formula & case & theory & Si-Br distance (forming bond) [Å] & Si-Br Mayer bond order (forming bond) \\
\hline
transition state for gas-phase ligand exchange between ScBr3 and SiF4 to give ScBr2F and SiBrF3 & singlet path & ωB97X-D3(BJ) & 2.51 & 0.64 \\